Within HSE06, a silicon dangling bond with two O back-bonds and one Si back-bond near the SiO₂/Si(111) interface (1.4 Å into the amorphous SiO2 from interface 1, total charge 0, reaction: Si-H → bare Si + H in a nearby bond) (remark: one path at one site in one model; this method missed its lab check) is found to have an energy barrier from the initial state to the transition state of 3.44 eV. Within r²SCAN+rVV10, a Ge dangling bond (backed by two Ge and one Si) near the interface of SiO2 on relaxed Si0.25Ge0.75(001) (0.5 Å into the Si0.25Ge0.75 from interface 2, total charge 0, reaction: Ge-H + H′2 → Ge-H′ + HH′) (remark: one path at one site in one model; the same calculation in HSE06 missed its lab check) is found to have an energy barrier from the initial state to the transition state of 2.91 eV, a reverse activation energy of 2.24 eV and an energy change of the reaction (products minus reactants) of 0.67 eV. Within HISS, a Si dangling bond (backed by two Si and one Ge, a model of the Pb1 centre) near the interface of SiO₂ on Si₀.₇₅Ge₀.₂₅(001) pseudomorphic to Si (1.0 Å into the Si0.75Ge0.25 from interface 1, total charge 0, reaction: Si-F → bare Si + F in a nearby bond) (remark: one path at one site in one model; the bonds that change differ from those named; not checked against measurements) is found to have an energy barrier from the initial state to the transition state of 2.44 eV, a reverse activation energy of 0.36 eV and an energy change of the reaction (products minus reactants) of 2.08 eV. an interfacial Ge dangling bond (Si₂Ge back-bonds) at SiO₂ on unstrained Si₀.₅Ge₀.₅(001) (0.9 Å into the Si0.5Ge0.5 from interface 1, total charge 0, reaction: Ge-H → H in one of that atom's back bonds) was studied in RPBE (remark: one path at one site in one model; the same calculation in HSE06 missed its lab check), where its energy barrier from the initial state to the transition state equals 1.44 eV.